First-principles data

Crystal  Symmetry  Theory  B0 [GPa]
ZrTa intermetallic  Cmmm, no. 65  EAM (force field)  148
sodium bismuth oxide (Na3BiO4)  I-42m, no. 121  PET-OMat-S (machine-learned potential)  40